First-principles data

crystal, space group, system, functional, remark, result
rhombohedral lanthanum aluminium oxide, "R-3c, rhombohedral", interstitial chlorine (Cl_i), DD-RSH-CAM, a lower state may be missing; a charge may not be stable; a further charge may be stable; this method missed its lab check, most positive stable charge state 3 e
V_O containing one H in amorphous Ga_1Sn_2Zn_4O_x, -, "per-site values, averaged", HSE06 (relaxed in HSE06) + transition-state theory with r2SCAN prefactors, a learned potential made the glass; not checked against measurements, "order of magnitude (log10) of the per-second rate of the lowest-barrier H hop among the metals at 100 °C, charge state +1 -7.4; order of magnitude (log10) of the per-second rate of the lowest-barrier H hop among the metals at 250 °C, charge state +1 -1.5; order of magnitude (log10) of the per-second rate of the lowest-barrier H hop among the metals at 400 °C, charge state +1 1.8"
monoclinic ZrO2, P21/c, "Mn on Zr's site, net spin 1 μB at charge +2 and 2 μB at charge +1", HISS, the spin is unsure; may be a broken-symmetry spin state; such values missed their lab check, "reorganisation energy λ for q = +2, starting at the q = +1 equilibrium geometry 1.29 eV; Huang–Rhys factor in charge state +2, starting from the geometry of charge state +1 32; energy of the effective phonon mode at charge +2, 1D configuration coordinate for the +2/+1 transition 36 meV; reorganisation energy λ for q = +1, starting at the q = +2 equilibrium geometry 1.37 eV; Huang–Rhys factor in charge state +1, starting from the geometry of charge state +2 31; energy of the effective phonon mode at charge +1, 1D configuration coordinate for the +2/+1 transition 39 meV"
an O vacancy with added S near the interface of amorphous SiO2 on amorphous InGaZnO4, -, 3.3 Å into the amorphous InGaZnO4 from interface 1, r²SCAN, one site in one model; includes a wider rearrangement of the stack; not checked against measurements, energy required to remove the S atom to a free neutral atom at fixed defect charge +1 2.76 eV; energy required to remove the S atom to a free neutral atom at fixed defect charge 0 3.44 eV
(-111) surface of HfF4, -, "reaction Hf* + 4 F* + Zn(C2H5)2(g) → Hf vacancy + HfF3(C2H5)(g) + ZnF(C2H5)(g) at a top Hf atom (originally bonded to 6 F), surface area of 1.78 nm² per cell", r2SCAN+rVV10, this method missed its lab check on which materials etch, overall reaction energy per atom removed 3.99 eV
orthorhombic nickel monosilicide, "Pnma, orthorhombic", "bismuth diffusion via vacancies, replacing silicon, paired with a silicon vacancy, b the shortest and c the longest axis", r²SCAN, not checked against measurements; activation energies built on it missed their lab check, "activation energy for migration in the [010] direction 1.48 eV; upper bound on the 3D migration barrier 1.95 eV; highest saddle-point energy for solute jumps, relative to the most stable solute–vacancy pair 0.58 eV"
"NH2- and NH-covered beta-phase Si3N4(0001) (6.0 and 6.0 per nm², respectively)", -, "Si atom (in a molecule with no bond to the surface; bonded to 3 O and C) of intact adsorbed (3-aminopropyl)triethoxysilane, coverage 0.67 × 10¹⁴ cm⁻²", PBEsol ΔSCF on r2SCAN+rVV10 geometries, not checked against measurements, core-level Si 2p3/2 binding-energy shift (relative to Si bonded to 3 O and C in gaseous APTES) -0.61 eV
tetragonal barium metatitanate, "P4mm, tetragonal", palladium replacing barium (Pd_Ba), HSE06, the perfect host is probably unstable at 0 K, "r_min(Pd–O), charge state q = +2 1.86 Å; Pd displacement from the ideal lattice site, charge state +2 1.03 Å; r_min(Pd–O), charge state q = +1 1.92 Å; Pd displacement from the ideal lattice site, charge state +1 1.35 Å; r_min(Pd–O), charge state q = 0 2.01 Å; Pd displacement from the ideal lattice site, charge state 0 1.51 Å"
SiH3SiHSiH3 adsorbed on Si/Ti-terminated Ti5Si3(0001), -, -, optB88-vdW//rev-vdW-DF2, the same calculation in rev-vdW-DF2 missed its lab check; the program warned about an electronic state, ΔE_form (ref. SiH4(g) and H2(g)) -2.63 eV
bare InP(110), -, "etch step CF3I(g) → CF3 (on 1 In) + I (on 1 P) (CF3I breaking its C-I bond), 1.47 nm² cell", HSE06-D3(BJ)//r2SCAN+rVV10, not checked against measurements, E_a from the adsorbed state 1.05 eV; energy of the transition state relative to the isolated reactants 0.30 eV; reverse barrier 1.10 eV
A-type lanthanum sesquioxide, -, "lanthanum vacancy next to hafnium replacing lanthanum (V_La–Hf_La), -1 charge state, S = 1/2, symmetry close to C1", DD-PBE0 on HSE06 geometries, this charge is never the stable one; not fully relaxed, total hafnium spin population -0.01 electrons; total lanthanum spin population -0.01 electrons; total oxygen spin population 1.02 electrons
the reaction CH3C(CH3)NCHCH* → CH3C(CH3)N* + C2H2* on Al-terminated Ni2Al3(10-11), -, -, harmonic transition-state theory on r2SCAN+rVV10//rev-vdW-DF2, the same calculation in rev-vdW-DF2 missed its lab check on barriers, log10 of the rate constant of the forward reaction in s⁻¹ at 200 °C 6.4; log10 of the rate constant of the forward reaction in s⁻¹ at 300 °C 7.9; log10 of the rate constant of the forward reaction in s⁻¹ at 400 °C 9.0; log10 of the backward rate constant in site⁻¹ s⁻¹ at 300 °C and unit coverages -2.7
Si2H6 on Co/Si-terminated CoSi(100) with 8.5 preadsorbed Cl atoms/nm², -, in-plane cell area 1.17 nm², r2SCAN+rVV10//rev-vdW-DF2, the same calculation in rev-vdW-DF2 missed its lab check on clean surfaces; the surface itself rearranges; it may split as it lands; an adsorbed state may be short-lived; the slab's lower magnetic state isn't used; it binds differently on the clean surface, change in adsorption energy relative to the clean surface (positive = weaker binding) 2.38 eV
OH adsorbed on (211)-oriented iridium after prior adsorption of 1.6 C₅H₅ groups per nm², -, in-plane cell area 1.82 nm², rev-vdW-DF2, this method missed its lab check on clean surfaces, ΔE_form (ref. H2O(g) and H2(g)) -0.58 eV
gas-phase ligand exchange Rh(acac)(cod) + SiCl4 → Rh(cod)Cl + SiCl3OC(CH3)(CHC(CH3)(O)), -, "acac: acetylacetonate, cod: 1,5-cyclooctadiene", r2SCAN-D4//ωB97X-D3(BJ), not checked against measurements, enthalpy of reaction at 298 K 75.6 kJ/mol
tetragonal moly disilicide, "I4/mmm, tetragonal", "cleavage along a (001) plane doped with Sn at Si sites, C11b structure, 2.44 Sn per nm² or 1 per 4 primitive cells of the plane, charge-neutral cell, cleaved between atomic planes 1.33 Å apart, Si-terminated on both sides", RPBE on rescaled r2SCAN geometries, not checked against measurements, "change in rigid work of separation per Sn atom relative to the pure crystal -1.56 eV; ideal cleavage strength (rigid separation, estimated at the opening where the r2SCAN stress peaks) 27.9 GPa; relative shift of the maximum traction from the pure-crystal value, estimated at the opening of maximum traction in r2SCAN -13.4 %"
hexagonal titanium carbosilicide, "P63/mmc, hexagonal", interstitial platinum (Pt_i), RPBE on r2SCAN geometries, not checked against measurements, heat of solution of Pt from bulk platinum 0.03 eV
amorphous Ga-Zn oxide (Ga:Zn = 1:5), -, "Zn atom (bonded to 3 O; 3.91 Å from the defect) at an O vacancy holding one H (charge -1; as H on metal; the missing O was bonded to 4 Zn; nearest metals Zn at 1.6 Å, Zn at 1.8 Å, Zn at 1.8 Å, Zn at 2.5 Å and Zn at 3.4 Å)", LAK on r2SCAN geometries, "such values missed their lab check; a learned potential made the glass; metals trap two of the electrons, and in HSE06 such forms are almost never as stable as charge +1", C_Q (e²qQ/h) of ⁶⁷Zn 50.3 MHz
gaseous In(Me-amd), -, "name: (N,N'-dimethylacetamidinato)indium", G0W0@ωB97X-D3(BJ)//ωB97X-D3(BJ), not checked against measurements, "electron binding energy of occupied level 8, numbered downward from the highest with degenerate levels taken together 14.2 eV; electron binding energy of occupied level 9, numbered downward from the highest with degenerate levels taken together 14.5 eV; electron binding energy of occupied level 10, numbered downward from the highest with degenerate levels taken together 15.4 eV; electron binding energy of occupied level 11, numbered downward from the highest with degenerate levels taken together 16.0 eV; electron binding energy of occupied level 12, numbered downward from the highest with degenerate levels taken together 17.0 eV; electron binding energy of occupied level 13, numbered downward from the highest with degenerate levels taken together 20.9 eV"
amorphous InGaZnO_x (In/Ga/Zn molar ratio 3/2/1), -, "O atom (bonded to 2 In and 1 Ga; 2.89 Å from the defect) at an O vacancy holding one H (charge -1; as H on metal; the missing O was bonded to 2 In and 1 Ga; nearest metals Ga at 1.9 Å, In at 2.3 Å, In at 2.3 Å, In at 3.3 Å and In at 3.5 Å)", HSE06 on r2SCAN geometries, "such values missed their lab check; a learned potential made the glass; it may ionize in a larger cell; metals trap two of the electrons, and in HSE06 such forms are almost never as stable as charge +1", ¹⁷O C_Q 5.23 MHz
CH2CNHCH on Ni(111), -, -, r2SCAN+rVV10//rev-vdW-DF2, the same calculation in rev-vdW-DF2 missed its lab check, "formation energy taking CH4(g), NH3(g) and H2(g) as reference states 4.05 eV"
4H-carborundum, -, "barium replacing carbon (Ba_C), 4H, C(h) site, charge state +2, 2 unpaired electrons, free-carrier scattering neglected, defect concentration 1×10²⁰ cm⁻³, directionally averaged", PBEsol (partly with r2SCAN force constants) + T-matrix and Boltzmann transport, "the same calculation in r2SCAN missed its lab check on dopants that give free carriers; the defect's scattering is probably a little low; leaves out scattering by the defect's spin or reorientation; from a small supercell, whose images affect the defect strongly; sensitive to a small gap between the defect's levels", κ_lat at 300 K with boundary scattering (L = 20 nm) 21.9 W/mK; κ_lat at 300 K with boundary scattering (L = 100 nm) 44.1 W/mK; κ_lat at 300 K with boundary scattering (L = 1000 nm) 70.5 W/mK
hexagonal gallium mononitride, -, "nitrogen vacancy next to beryllium replacing gallium (V_N–Be_Ga), charge +1, spin 1/2, about C3v symmetry, nucleus: Ga with 3 N at 1.90 to 1.91 Å, with the most spin, mean of 3 alike", HSE06, this charge is never the stable one, ⁶⁹Ga quadrupolar coupling constant C_Q 77.0 MHz; asymmetry parameter η 0.05; local spin population from Voronoi analysis 0.194 electrons; atomic s spin population ρ_s (PAW sphere) 0.010 electrons; l = 1 component of the spin population in the atom's PAW sphere 0.051 electrons; integrated d spin density inside the atomic PAW sphere 0.008 electrons
amorphous oxide of In and Zn in the atomic ratio 1:5, -, "O atom (bonded to 1 In and 3 Zn; to 1 In and 4 Zn without the defect; 3.26 Å from the defect) at interstitial H (charge -1; as a hydroxyl; nearest metals Zn at 2.3 Å, Zn at 2.3 Å, Zn at 2.6 Å, In at 2.6 Å and In at 2.6 Å)", r²SCAN, "such values missed their lab check; a learned potential made the glass; metals trap two of the electrons, and in HSE06 such forms are almost never as stable as charge +1", ¹⁷O C_Q -2.64 MHz; electric field gradient asymmetry parameter 0.64